Calculations on LiTl3Mn2Br9 (P-3m1) with r2SCAN+U+rVV10 yield a mean Bader basin volume (Li) of 3.6 Å³, a mean Bader basin volume (Tl) of 32.3 Å³, a mean Bader basin volume (Mn) of 11.0 Å³ and a mean Bader basin volume (Br) of 33.4 Å³.
With r2SCAN meta-GGA, we obtain for Np2Co2In (P4/mbm) a mean Bader basin volume (Np) of 20.8 Å³, a mean Bader basin volume (Co) of 16.3 Å³ and a mean Bader basin volume (In) of 22.6 Å³.
Calculations on RbSrBO3 (P6_3/mmc) with r2SCAN meta-GGA yield a mean Bader basin volume (Rb) of 23.8 Å³, a mean Bader basin volume (Sr) of 16.9 Å³, a mean Bader basin volume (B) of 1.7 Å³ and a mean Bader basin volume (O) of 17.2 Å³.
Calculations on Ta6RhIr5 (Immm) with r2SCAN meta-GGA yield a mean Bader basin volume (Ta) of 13.0 Å³, a mean Bader basin volume (Rh) of 16.7 Å³ and a mean Bader basin volume (Ir) of 19.0 Å³.
Calculations on Y2Rh6BC (Fm-3m) with r2SCAN meta-GGA yield a mean Bader basin volume (Y) of 13.2 Å³, a mean Bader basin volume (Rh) of 17.2 Å³, a mean Bader basin volume (B) of 6.9 Å³ and a mean Bader basin volume (C) of 7.5 Å³.
With r2SCAN+U, we obtain for GaCrTaO6 (P4_2nm) a mean Bader basin volume (Ga) of 6.9 Å³, a mean Bader basin volume (Cr) of 6.8 Å³, a mean Bader basin volume (Ta) of 8.9 Å³ and a mean Bader basin volume (O) of 11.8 Å³.
Calculations on KHF (C2/m) with r2SCAN+rVV10 yield a mean Bader basin volume (K) of 19.8 Å³, a mean Bader basin volume (H) of 9.0 Å³ and a mean Bader basin volume (F) of 18.0 Å³.
Calculations on Ca3SiH2 (Cmcm) with r2SCAN meta-GGA yield a mean Bader basin volume (Ca) of 15.3 Å³, a mean Bader basin volume (Si) of 53.8 Å³ and a mean Bader basin volume (H) of 10.9 Å³.
With r2SCAN meta-GGA, we obtain for SrMg2Ga4 (Immm) a mean Bader basin volume (Sr) of 19.1 Å³, a mean Bader basin volume (Mg) of 8.5 Å³ and a mean Bader basin volume (Ga) of 30.1 Å³.
Calculations on MgNi5As3 (Cmcm) with r2SCAN meta-GGA yield a mean Bader basin volume (Mg) of 7.0 Å³, a mean Bader basin volume (Ni) of 12.1 Å³ and a mean Bader basin volume (As) of 20.3 Å³.
With r2SCAN+rVV10, we obtain for barium monotelluride (BaTe) (P6_3/mmc) a mean Bader basin volume (Ba) of 30.0 Å³ and a mean Bader basin volume (Te) of 57.3 Å³.
With r2SCAN meta-GGA, we obtain for CrFe2Ni (I4/mmm) a mean Bader basin volume (Cr) of 10.6 Å³, a mean Bader basin volume (Fe) of 11.8 Å³ and a mean Bader basin volume (Ni) of 12.7 Å³.
With r2SCAN+rVV10, we obtain for Sn4Se3S2 (C2/m) a mean Bader basin volume (Sn) of 20.9 Å³, a mean Bader basin volume (Se) of 30.6 Å³ and a mean Bader basin volume (S) of 30.7 Å³.
With r2SCAN+rVV10, we obtain for LaAgTe2 (P2_1/c) a mean Bader basin volume (Ag) of 24.8 Å³, a mean Bader basin volume (La) of 23.6 Å³ and a mean Bader basin volume (Te) of 43.0 Å³.
Calculations on NiAu2Zn5 (I4/mmm) with r2SCAN meta-GGA yield a mean Bader basin volume (Ni) of 13.3 Å³, a mean Bader basin volume (Au) of 19.4 Å³ and a mean Bader basin volume (Zn) of 12.2 Å³.
With r2SCAN+rVV10, we obtain for Y5InSe4 (I4/m) a mean Bader basin volume (Y) of 16.4 Å³, a mean Bader basin volume (In) of 38.5 Å³ and a mean Bader basin volume (Se) of 32.2 Å³.